Calculated properties

| compound | symmetry | system | functional | remark | result |
|---|---|---|---|---|---|
| amorphous Ga-Zn oxide (Ga:Zn = 2:1) | - | O atom (bonded to 2 Ga and 1 Zn at 1.85 to 2.00 Å), defect-free, quenched sample 3 | r2SCAN | such values missed their lab check; a learned potential made the glass | ¹⁷O quadrupole coupling C_Q (eQV_zz/h) 5.23 MHz; electric field gradient asymmetry parameter 0.68 |
| solid Os(C9H12)(C6H10)(CO) (C9H12 has SMILES C1=CC2CC=CC(C1)C2, C6H10 has SMILES C=C(C)C(=C)C) | - | molecular solid, space group: P-1, formula units per primitive cell: 2, packing: hypothetical, from the Ru analog | rev-vdW-DF2 | - | density ρ 2.093 g/cm^3; lowest zone-centre optical phonon wavenumber 36 cm^-1 |
| β-Ga$_2$O$_3$ | C2/m | Ga monovacancy next to S on the O site, 4 O around the Ga site (mean 1.84 Å) and 3 Ga around the O site (mean 1.87 Å), M = 0 μ_B for charge +3, 1 μ_B for charge +2 | HSE06 | it has rearranged away from the named sites; the same atoms are lower as another defect; one charge is never the lowest (negative U); one vibration describes it poorly; the host also self-traps holes; from an extrapolated curve; such barriers missed their lab check, and real ones can be far lower | nonradiative hole capture barrier in the Marcus approximation, charge state +2 before capture 0.44 eV |
| Si$_2$N$_2$O | - | N PKA, sinoite-type, c < b < a setting, 3-coordinated by Si, 200-atom cell, T = 0 K, PKA direction ~3° from [010], 26° from the closest bond direction, passing 0.6 Å from the N atom 2.8 Å ahead | r2SCAN molecular dynamics | - | max. PKA displacement (E$_{PKA}$ = 29.7 eV) 3.54 angstrom |
| an O vacancy near the interface of SiO2 on relaxed Si0.75Ge0.25(001) | - | 3.1 Å into the amorphous SiO2 from interface 1, at a site bonded to 2 Si, Fermi level at the VBM of Si0.75Ge0.25, against O2 molecules | r2SCAN | one site in one model; not converged with the cell's size; not checked against measurements | defect formation energy E$_f$ for q = +2 9.12 eV |
| cubic AlSb | F-43m | tensile loading in the [111] direction, uniaxial stress state | PBEsol | the same calculation in r2SCAN missed its lab check | theoretical tensile strength, taken at the first true-stress peak 10.8 GPa |
| amorphous phase of In-Ga-Zn-O with 1:4:1 cation stoichiometry | - | O atom (of a hydroxyl; neighbours Ga at 1.84 Å (which has 4 O), Zn at 2.05 Å (4 O); H at 0.981 Å; 0.98 Å from the defect) at interstitial H (charge +1; as a hydroxyl; nearest metals Ga at 2.4 Å, Zn at 2.5 Å, Ga at 3.1 Å, Ga at 3.2 Å and Ga at 3.3 Å) | LAK with a full core hole on r2SCAN geometries | such values missed their lab check; a learned potential made the glass; includes a lasting rearrangement of the glass | shift in the O K-edge absorption threshold with respect to the same atom without the defect 2.38 eV; O K-edge XANES centroid shift (same atom, with defect minus without) 0.98 eV |
| amorphous ternary oxide containing indium and zinc in a mole ratio of 1 to 3 | - | Zn atom (bonded to 4 O at 1.96 to 2.03 Å), pristine, quenched model 7 | r2SCAN | such values missed their lab check; a learned potential made the glass | ⁶⁷Zn quadrupolar coupling constant C_Q -17.3 MHz; electric field gradient asymmetry parameter 0.39 |
| Os | P63/mmc | C trapped at a vacancy, C next to 5 Os | RPBE on rescaled r2SCAN geometries | not checked against measurements | E$_b$ of interstitial C to the vacancy (no ZPE, E$_b$ > 0 for attraction) 1.70 eV; energy released when the vacancy captures an interstitial C atom (positive if exothermic, with r²SCAN zero-point correction) 1.71 eV |
| zinc-blende GaAs | F-43m | As on Ga's site next to Ga on As's site, charge -1, spin 1/2, about C3v symmetry | PBEsol on HSE06 geometries | this charge is never the stable one | sum of As atomic spin populations 0.69 electrons; sum of Ga atomic spin populations 0.31 electrons |
| bixbyite In$_2$O$_3$ | Ia-3 | O interstitial next to Mo on the In site, charge +1, on the In site with 6 O at 2.13 to 2.23 Å, atom: Mo with 7 O at 1.80 to 2.41 Å, part of the defect | PBEsol ΔSCF on r2SCAN geometries | such values missed their lab check, which had only other elements; less sure, as charge may have moved towards the hole | Mo 3d core-level binding energy shift relative to substitutional Mo on the In site in charge state +3 -0.76 eV |
| adsorbed CH$_3$ on the silicon-terminated (111) surface of NiSi$_2$ already bearing 5.2 CH$_2$CHCH$_2$ per square nanometer | - | 1.15 nm² surface supercell | rev-vdW-DF2 | the surface itself rearranges; the layer has a lower arrangement that the search missed; the search may have missed a lower arrangement of the layer | net QTAIM charge on the adsorbate -0.62 e; change in work function due to adsorption 0.13 eV; highest unscaled harmonic adsorbate frequency ω$_{max}$ 3054 cm^-1 |